DFT results

| compound | space group | case | method | remark | result | experiment |
|---|---|---|---|---|---|---|
| Al2Ni | P-3m1 | (11-20) surface, 8.3 Å film | PBE | doubtful: the k-mesh, or the interpolation on it, may be too coarse | density of states within about 0.2 eV of the Fermi energy 0.545 states/eV per atom | - |
| rhombohedral intermetallic RuCo2AgAl4 | R-3m | gold on the cobalt site (Au_Co), 1 in 8 | PBEsol | - | cell parameter a 4.194 angstrom; c lattice constant 20.73 angstrom; avg. dopant–NN distance (14 neighbors) 2.802 angstrom; volume change per atom 2.047 % | - |
| orthorhombic CuAgAs2S2 | Pmn2_1 | (100) face, 5.8 Å film | SevenNet-l3i5 (machine-learned potential) | - | specific surface energy 0.3 J/m2 | - |
| orthorhombic V2Mg2LiNaO8 | Amm2 | - | PBE0 | - | calculated energy band gap 5.8 eV | - |
| PbB2GeO6 | R-3 | Si substituting for B, 1 in 8 | PBEsol | - | calculated largest energy gap near the Fermi level 2.206 eV; calculated highest occupied to lowest unoccupied eigenvalue gap 0.000 eV | - |
| tetragonal copper arsenide (Cu2As) | P4/nmm | - | r2SCAN+rVV10 | - | density of states within about 0.4 eV of the Fermi energy 0.314 states/eV per atom | - |
| orthorhombic VAsO5 | Pmn2_1 | freestanding sheet, 2 layers | MACE-MPA-0+D3(BJ) (machine-learned potential) | - | cleavage energy 0.3 J/m2 | - |
| triclinic Al3GaP2As2 | P1 | neutral phosphorus-on-arsenic antisite defect (P_As) (next to 2 Al and 2 Ga), 32-atom cell | PBEsol | - | mean radial shift ⟨Δr⟩ of the defect's first neighbours (negative if inward) -0.066 angstrom; displacement d_max of the most displaced host atom 0.070 angstrom | - |
| ilmenite-type TiCoO3 | - | (0001) face, 14.0 Å film | PBE | - | work function Φ 4.8 eV | - |
| trigonal magnesium zinc selenide (MgZnSe2) | P3m1 | (11-20) face, 8.2 Å film | HSE06 | - | calculated direct gap E_g,dir 3.470 eV | - |
| monoclinic zirconium tin sulfide (ZrSnS4) | P2/m | - | rev-vdW-DF2 | - | calculated energy band gap 0.0 eV | - |
| Pd | Fm-3m | Pt substituting for Pd, 1 in 27 | PBE | - | cell parameter a 3.940 angstrom; avg. dopant–NN distance (12 neighbors) 2.786 angstrom; volume change per atom 0.040 % | - |
| orthorhombic GeSc2Se2Te2 | Imm2 | (100) face, 8.4 Å film | PBEsol | - | specific surface energy 0.3 J/m2 | - |
| monoclinic intermetallic Zr4PtZn | C2/m | (100) face, 5.4 Å film | LDA | - | work function Φ 3.2 eV | - |
| cubic niobium nickel silicide (NbNiSi) | F-43m | platinum on the nickel site (Pt_Ni), 1 in 8 | r2SCAN | - | density of states within about 0.4 eV of the Fermi energy 0.629 states/eV per atom | - |
| Si3Ge3N8 | C2 | - | PBE | - | calculated energy band gap 2.7 eV | - |
| orthorhombic lead tin oxide (PbSnO3) | Cmcm | - | r2SCAN | - | cell parameter a 3.206 angstrom; cell length b 11.12 angstrom; c lattice constant 7.907 angstrom; density 8.807 g/cm³; mean nearest-neighbor separation 2.160 angstrom; shortest interatomic distance 2.095 angstrom | PbSnO3 (phase not stated): density = 8.1 g/cm³ |
| trigonal Zn2SSe | P3m1 | neutral zinc monovacancy (V_Zn) (next to 1 S and 3 Se), 36-atom cell, from the pure elements | MACE-MPA-0 (machine-learned potential) | - | E_form 2.7 eV | - |
| Ca4InBi | P4mm | Hf substituting for Ca (next to 1 Bi, 8 Ca and 4 In), 1 in 16 | rSCAN | doubtful | density of states within about 0.4 eV of the Fermi energy 0.732 states/eV per atom | - |
| WVS3Se | P3m1 | - | vdW-DF | - | density of states within about 0.4 eV of the Fermi energy 0.296 states/eV per atom; spin polarization near the Fermi level -29.31 %; maximum spin magnetic moment on a single atom 0.843 μB | - |
| tetragonal calcium copper oxide (CaCuO2) | P4/mmm | yttrium on the calcium site (Y_Ca), 1 in 8 | SCAN | doubtful: it includes the strain energy of another functional's geometry | energy of substitution -2.3 eV | - |
| cubic scandium cadmium carbide (Sc3CdC) | Pm-3m | - | SevenNet-l3i5 (machine-learned potential) | - | arithmetic mean of the Voigt and Reuss shear moduli 45.60 GPa; VRH-averaged elastic modulus E 117.2 GPa; single-crystal elastic constant C11 174.6 GPa; single-crystal elastic constant C12 48.96 GPa; single-crystal elastic constant C44 36.73 GPa | - |
| rhombohedral Sn2SSe | R-3m | (11-20) face, 4.2 Å film | PBE | - | EA 3.5 eV | - |
| Ga2SeS | R3m | sheet, 3 layers | PBE+D3(BJ) | - | cleavage energy 0.3 J/m2 | - |